Calculated properties

orthorhombic Ta2P(100) (space group Pnnm), P-terminated, with Ta beneath by r2SCAN => WF 4.41 eV
AgPdF5 (space group Immm), (110) surface, ending in half a plane of F over F and AgPdF2 by r2SCAN => WF 7.70 eV
tetragonal Sc3Rh5B2(210) (space group P4/mbm), Sc-terminated, with Sc3Rh3 beneath by r2SCAN => WF 3.80 eV
monoclinic NiPtSe4(100) (space group P2/m), Se-terminated, with Se and NiPt beneath by r²SCAN+rVV10 => WF 5.22 eV